First-principles data

Crystal, Symmetry, Case, Theory, Density of states within about 0.2 eV of the Fermi level [states/eV per atom], Spin polarisation near the Fermi level [%], Largest spin moment on one atom [μB]
MnFe2ZnN, "P4/mmm, No. 123", +1% (110) biaxial strain, vdW-DF-C09, 1.084, -33.56, 2.825